Simulation summary

Co-Cu-In compound CoCu2In2 (space group P3m1), 16 GPa by BLYP → atomic volume 15.5 Å³/atom
C3N3NbTi5 (space group P3m1) by optB88-vdW (remark: doubtful: it includes the strain energy of another functional's geometry) → ΔHf -1.44 eV/atom
Rb3AsO4 (space group P63) by r²SCAN (remark: without LO-TO splitting) → ω_max(Γ) 801 cm^-1
Ga2Al3P4As (space group Imm2), at 8 GPa by HSE → atomic volume 19.4 Å³/atom
EuMn2Sb2 (space group P3m1) by vdW-DF2 → magnetic moment 1.40 μB per atom
LiSbTe2 (space group R-3m) by HSE → computed direct band gap 1.215 eV
InGaAl3P5 (space group R3m) by LDA → computed bandgap 1.00 eV
Al4Pb (space group I4/m) by HSE (remark: without LO-TO splitting) → ω_max(Γ) 262 cm^-1